Calculated properties

Ge1 O4 Sr2 (Ama2) was studied in r2SCAN, where its longest O–neighbour distance in the first coordination sphere equals 1.773 Å.

O2 Si1 (C2) (under uniaxial strain of -0.75% in the [100] direction) was studied in r2SCAN, where its longest O–neighbour distance in the first coordination sphere equals 1.635 Å and its average strain perpendicular to the loading direction equals 0.255 %.

Li1 Na3 O4 Sr2 (Cm) ((100) in-plane biaxial strain of +1%) was studied in r2SCAN, where its longest O–neighbour distance in the first coordination sphere equals 2.644 Å and its lattice strain perpendicular to the (100) planes equals -0.978 %.

Within r2SCAN, Ga1 O1 (Imm2) is found to have a longest O–neighbour distance in the first coordination sphere of 1.897 Å.

Within r2SCAN, wolframite-type ScNbO4 (P2/c) (under uniaxial strain of -1% in the [001] direction) is found to have a longest O–neighbour distance in the first coordination sphere of 2.200 Å and an average strain perpendicular to the loading direction of 0.307 %.

Within r²SCAN+D3(BJ), AsOF (Pna21) is found to have a longest O–neighbour distance in the first coordination sphere of 1.803 Å.

Ga1 O8 V3 (Cm) (under uniaxial strain of -1.2% in the [010] direction) was studied in r2SCAN, where its longest O–neighbour distance in the first coordination sphere equals 2.232 Å and its average strain perpendicular to the loading direction equals 0.405 %.

Within r2SCAN, Mg1 O2 Zn1 (Cmmm) ((001) in-plane biaxial strain of +1%) is found to have a longest O–neighbour distance in the first coordination sphere of 2.014 Å and a lattice strain perpendicular to the (001) planes of -0.975 %.

Within r2SCAN, Mg3 O4 Zn1 (Cmmm) ((001) in-plane biaxial strain of +1%) is found to have a longest O–neighbour distance in the first coordination sphere of 2.155 Å and a lattice strain perpendicular to the (001) planes of -0.518 %.

alpha-Bi2O3 (P2_1/c) (pressurized to 15 GPa) was studied in r2SCAN, where its longest O–neighbour distance in the first coordination sphere equals 2.394 Å and its relative change in volume ΔV/V0 equals -14.71 %.

CaIrO3-type MgGeO3 (under uniaxial strain of +2.25% in the [010] direction) was studied in r2SCAN, where its longest O–neighbour distance in the first coordination sphere equals 2.044 Å and its average strain perpendicular to the loading direction equals -0.306 %.

Within HSE06, In2 O7 Ti2 (C2/m) ((001) in-plane biaxial strain of -1%) is found to have a longest O–neighbour distance in the first coordination sphere of 1.879 Å and a lattice strain perpendicular to the (001) planes of 1.103 %.

Br1 C2 N1 O1 (P-1) (pressurized to 3 GPa) was studied in HSE06+D3, where its longest O–neighbour distance in the first coordination sphere equals 1.192 Å and its relative change in volume ΔV/V0 equals -22.24 %.

Bi4 Ca1 O8 Sr1 (Cm) ((100) in-plane biaxial strain of -1.2%) was studied in r²SCAN+D3(BJ), where its longest O–neighbour distance in the first coordination sphere equals 2.248 Å and its lattice strain perpendicular to the (100) planes equals 0.713 %.

Within HSE06, Ta2O5 (Cmmm) (+3.6% biaxial strain in the (100) plane) is found to have a longest O–neighbour distance in the first coordination sphere of 2.301 Å and a lattice strain perpendicular to the (100) planes of -2.413 %.

In2Si2O7 (C2/m) (+1% uniaxial strain along [001]) was studied in HSE06, where its longest O–neighbour distance in the first coordination sphere equals 1.635 Å and its average strain perpendicular to the loading direction equals -0.338 %.

Within r2SCAN, Ba2BiTaO6 (C2/m) (-2% uniaxial strain along [001]) is found to have a longest O–neighbour distance in the first coordination sphere of 1.998 Å and an average strain perpendicular to the loading direction of 0.716 %.

Within r2SCAN, Ca1 O4 W1 (P2/c) ((100) in-plane biaxial strain of -1.6%) is found to have a longest O–neighbour distance in the first coordination sphere of 2.387 Å and a lattice strain perpendicular to the (100) planes of 1.163 %.

Within r²SCAN+D3(BJ), Nb2O2IBr3 (P1) (+1% uniaxial strain along [010]) is found to have a longest O–neighbour distance in the first coordination sphere of 2.061 Å and an average strain perpendicular to the loading direction of -0.268 %.

SrHfV2O8 (C2/m) (+1.5% uniaxial strain along [001]) was studied in r2SCAN, where its longest O–neighbour distance in the first coordination sphere equals 1.751 Å and its average strain perpendicular to the loading direction equals -0.415 %.

O2 Sc1 (C2/m) (under uniaxial strain of +3% in the [100] direction) was studied in HSE06, where its longest O–neighbour distance in the first coordination sphere equals 2.163 Å and its average strain perpendicular to the loading direction equals -0.934 %.

Within HSE06, O2 Te1 (Fdd2) is found to have a longest O–neighbour distance in the first coordination sphere of 2.113 Å.

Within HSE06, In1 O8 Sc3 Sr2 (Cm) ((100) in-plane biaxial strain of +1.5%) is found to have a longest O–neighbour distance in the first coordination sphere of 2.313 Å and a lattice strain perpendicular to the (100) planes of -1.173 %.

Within r2SCAN, Ca3 O6 W1 (C2/m) (under uniaxial strain of -1.5% in the [100] direction) is found to have a longest O–neighbour distance in the first coordination sphere of 1.925 Å and an average strain perpendicular to the loading direction of 0.334 %.